Calculated properties

Task: estimate the rigid-ion Morse (force field) result for B1 ZnO (+1% [001] uniaxial strain).
Answer: softest optical mode frequency at q = 0 (negative if unstable) 292.2 cm-1

Task: estimate the r²SCAN-L result for the Ni-Cu-In compound NiCu2In4 [R-3m] (+3% equibiaxial strain in (0001)).
Answer: volume per atom 20.3 Å³ per atom

Q: What does PBEsol give for ZrTe (zirconium telluride) [P-6m2] (+0.75% [11-20] uniaxial strain) (remark: without LO-TO splitting)?
A: The maximum zone-center phonon frequency (no LO-TO splitting) is 210 cm-1.

Q: What does rev-vdW-DF2 give for the Rh-Au-Cu-Zn compound RhAuCuZn [Pmmm]?
A: The heat of formation is -0.18 eV/atom.